DFT results

Crystal  System  Functional  Remark  Result
interstitial H in amorphous In-Sn oxide (In:Sn = 1:1)  Fermi level at the conduction band minimum, against ½H2  r2SCAN  a learned potential made the glass; not checked against measurements  formation energy spread (1σ) over sites at charge +1 0.21 eV; site-to-site standard deviation of the defect formation energy (q = -1, hydride only for q = -1) 0.33 eV
amorphous mixed oxide of indium, gallium and zinc in the atomic proportions 3:1:1  H atom (neighbours Ga at 1.66 Å (which has 4 O), In at 2.03 Å (4 O), In at 2.37 Å (5 O); nearest O at 2.18 and 2.44 Å) at an O vacancy with one H 2.8 Å away (charge -1; as H on metal; the missing O was bonded to 3 In and 1 Ga; the metals nearest to the vacant site are Ga at 1.4 Å, In at 2.0 Å, In at 2.5 Å, In at 3.6 Å and Ga at 3.9 Å)  r2SCAN  such values missed their lab check, which had only other elements; a learned potential made the glass; metals trap two of the electrons, and in HSE06 such forms are almost never as stable as charge +1  ²H quadrupole coupling constant C_Q 0.041 MHz; EFG tensor asymmetry 0.50
polar o-phase Hf0.5Zr0.5O2 (Pca2_1) doped with Ca on 3.12% of cation sites, with 1.56% of the O sites vacant for charge compensation and a further 1.56% vacant uncompensated  at zero stress, single quasirandom Zr16Hf15CaO62 supercell without domain walls, tensor axes: 1 long axis, 3 along P (P = 0 in fluorite)  LDA  not checked against measurements  d33 -2.6 pm/V; d31 0.0 pm/V; d32 -2.2 pm/V; d15 0.3 pm/V; d24 10.1 pm/V; film piezoelectric modulus d33,f under substrate clamping, along c -3.33 pm/V
amorphous InGaZnO4 network  one Ar atom, at one cell's bottleneck, in a ring of 3 Ga, 2 In and 5 O atoms, centred 1.79 Å from the nearest atom of the undisturbed glass, closest contact Ar to O 2.47 Å  transition-state theory on r²SCAN+rVV10  not checked against measurements; a learned potential made the glass; bonds of the glass change; a lower path may be missing; uncertain by an order of magnitude or more; a real film may be far more permeable  log₁₀[P/(mol m⁻¹ s⁻¹ Pa⁻¹)] (that cell, dilute gas, 25 °C) -92.8; log₁₀[P/(mol m⁻¹ s⁻¹ Pa⁻¹)] (that cell, dilute gas, 200 °C) -63.6; log₁₀[P/(mol m⁻¹ s⁻¹ Pa⁻¹)] (that cell, dilute gas, 400 °C) -48.9